First-principles data

At the SevenNet-0 (machine-learned potential) level, Zr3PO (space group R-3) shows a shear modulus (Hill average) of 46.05 GPa, a Young's modulus (Hill average) of 127.8 GPa, an elastic constant C11 of 249.9 GPa, an elastic constant C12 of 134.9 GPa, an elastic constant C13 of 168.0 GPa and an elastic constant C33 of 282.0 GPa.

At the PET-MAD-S 1.6 (machine-learned potential) level, Ca4ZnTe5 (space group R-3m, rhombohedral) shows a shear modulus (Hill average) of 7.43 GPa, a Young's modulus (Hill average) of 21.06 GPa, an elastic constant C11 of 53.20 GPa, an elastic constant C12 of 43.28 GPa, an elastic constant C13 of 29.18 GPa and an elastic constant C33 of 72.35 GPa.

According to PET-OMat-S (machine-learned potential), Ba2CdSeO6 (space group Fm-3m, cubic) has a shear modulus (Hill average) of 56.21 GPa, a Young's modulus (Hill average) of 144.2 GPa, an elastic constant C11 of 182.9 GPa, an elastic constant C12 of 74.40 GPa, an elastic constant C44 of 57.56 GPa and a Poisson's ratio (Hill average) of 0.283.

According to MACE-MPA-0+D3(BJ) (machine-learned potential), SrLu2HfO6 (space group R-3, rhombohedral) has a shear modulus (Hill average) of 64.37 GPa, a Young's modulus (Hill average) of 165.1 GPa, an elastic constant C11 of 247.8 GPa, an elastic constant C12 of 105.3 GPa, an elastic constant C13 of 62.09 GPa and an elastic constant C33 of 198.6 GPa.

According to PET-MAD-S 1.6 (machine-learned potential), HfWZr2C4 (space group R-3m) has a shear modulus (Hill average) of 158.3 GPa, a Young's modulus (Hill average) of 387.4 GPa, an elastic constant C11 of 440.9 GPa, an elastic constant C12 of 129.5 GPa, an elastic constant C13 of 138.1 GPa and an elastic constant C33 of 410.6 GPa.

According to SevenNet-0 (machine-learned potential), CoNi2Al3 (space group P4/mmm) (on the lattice of CoNi2Ga3) has a shear modulus (Hill average) of 43.61 GPa, a Young's modulus (Hill average) of 119.5 GPa, an elastic constant C11 of 174.4 GPa, an elastic constant C12 of 138.0 GPa, an elastic constant C13 of 138.8 GPa and an elastic constant C33 of 199.3 GPa.

According to PET-MAD-S 1.6 (machine-learned potential), Pb3SSe2 (space group P-3m1, trigonal) has a shear modulus (Hill average) of 23.85 GPa, a Young's modulus (Hill average) of 61.80 GPa, an elastic constant C11 of 81.08 GPa, an elastic constant C12 of 29.15 GPa, an elastic constant C13 of 41.02 GPa and an elastic constant C33 of 68.25 GPa.

At the DFT (r2SCAN) level, PbZn2O3 (space group Immm, orthorhombic) shows a shear modulus (Hill average) of 49.66 GPa, a Young's modulus (Hill average) of 133.1 GPa, a Poisson's ratio (Hill average) of 0.340, a longitudinal speed of sound in a polycrystal of 4.916 km/s and a transverse speed of sound in a polycrystal of 2.418 km/s.

According to DFT-PBEsol, Pd2TeSe6 (space group P-31m, trigonal) has a shear modulus (Hill average) of 27.02 GPa, a Young's modulus (Hill average) of 72.28 GPa, an elastic constant C11 of 124.7 GPa, an elastic constant C12 of 56.44 GPa, an elastic constant C13 of 60.69 GPa and an elastic constant C33 of 79.88 GPa.

At the PET-OMat-S (machine-learned potential) level, ZrScTi2V2Ru2 (space group P-4m2) shows a shear modulus (Hill average) of 56.91 GPa, a Young's modulus (Hill average) of 149.1 GPa, an elastic constant C11 of 205.0 GPa, an elastic constant C12 of 107.2 GPa, an elastic constant C13 of 82.01 GPa and an elastic constant C33 of 227.0 GPa.

At the MACE-MPA-0 (machine-learned potential) level, HfZr7C4P (space group R3m) shows a shear modulus (Hill average) of 57.11 GPa, a Young's modulus (Hill average) of 146.7 GPa, an elastic constant C11 of 261.3 GPa, an elastic constant C12 of 85.01 GPa, an elastic constant C13 of 65.37 GPa and an elastic constant C33 of 130.5 GPa.

According to MACE-MPA-0 (machine-learned potential), YFeCd5 (space group P4/mmm) (on the lattice of YFeIn5) has a shear modulus (Hill average) of 24.08 GPa, a Young's modulus (Hill average) of 61.98 GPa, a Poisson's ratio (Hill average) of 0.287, a longitudinal speed of sound in a polycrystal of 3.326 km/s, a transverse speed of sound in a polycrystal of 1.819 km/s and an elastic Debye temperature of 212.2 K.